- hexagonal LiScS2 (P-6m2, no. 187), (11-20) surface plane, 4.3 Å thick: GGA-PBE EA 3.5 eV
- monoclinic Sn3S4Se2 (C2/m, no. 12), two-dimensional structure, 1 ML: PBE+D3(BJ) EA 5.2 eV
- CdO (Fm-3m), (001) surface, 14.1 Å film: HSE EA 4.8 eV
- tetragonal magnesium ditantalate (MgTa2O6) (P42/mnm, no. 136), (001) surface plane, 18.5 Å thick: HSE06@PBE EA 4.1 eV